formula, symmetry, case, experimental value, functional, result
NdYIn2O6, P31m, -, -, r2SCAN+rVV10, formation enthalpy -2.85 eV per atom
NdZn2Ge2, I4/mmm, (116) surface, -, DFT (r2SCAN), surface energy σ 0.67 J m⁻²
Ba2ZnNpO6, Fm-3m, -, -, r2SCAN+U, density 7.65 g/cc; formation energy with respect to competing phases -8 meV atom⁻¹
NiTa2O6, "Pbcn, No. 60", -, -, r2SCANh, formation enthalpy -2.77 eV per atom
BiSb3, "P2/m, No. 10", -, -, "HSE06, intrinsic part, bands filled at 300 K", "σSH (HSE06) 565 ħ/e S/cm; σSH (HSE06, spin ∥ spin current) 265 ħ/e S/cm"
Cs4Dy3BiSe2S6, "R-3m, No. 166", -, -, "r2SCAN with the gap of HSE06, with independent particles", extinction coefficient k of the film at 193 nm 1.30; real part of the film's complex refractive index at 193 nm 2.18
Al6(C3H8N6)F20·2H2O, "P1, No. 1", -, -, hybrid DFT (HSE06), calculated minimum direct band gap 5.86 eV
ScTiN2, "R-3m, No. 166", -, -, r2SCAN+DMFT at 600 K with no U on the anions, ∫σ_DMFT(ω)dω/∫σ_band(ω)dω for ħω below 0.5 eV 97 %; visible light transmittance of a 10 nm metal film (DMFT) 75 %; flat-surface solar absorptivity calculated by DMFT 45 %; DMFT absorption coefficient at 5000 nm 55.0 per μm; DMFT-calculated reflectivity R at λ = 5000 nm 96 %; Eg from paramagnetic DMFT optics 0.0 eV
CdIn2S4, "Fd-3m, No. 227", -, "density 4.934 g/cm³ (spinel, calculated from X-ray cell)", DFT (r2SCAN), density 4.80 g/cc; formation energy with respect to competing phases -35 meV atom⁻¹; cohesive energy 3.34 eV per atom
orthorhombic GdScO3, -, -, -, DFT (r2SCAN), K0 177 GPa
TiNbO3N, P21/c, -, -, DFT (r2SCAN), volume 10.3 Å^3/atom
LiMg2GeO3N, "Pmn21, No. 31", -, -, hybrid DFT (HSE06), volume 11.7 Å^3/atom
Bi4As4O11S, "P-1, No. 2", -, -, "r2SCAN, of the electrons alone, at long wavelengths", birefringence Δn 0.454; refr. index 2.456
TlGaAlI3, P21/m, (013) surface, -, r2SCAN+rVV10, VBM depth below vacuum 4.79 eV
VMo3N4, "P63mc, No. 186", -, -, DFT (r2SCAN), volume 9.8 Å^3/atom
BeAl2GeN4, "I-4, No. 82", -, -, a fit to the RPA's screening (on r2SCAN's bands), inverse screening length 1.43 Å⁻¹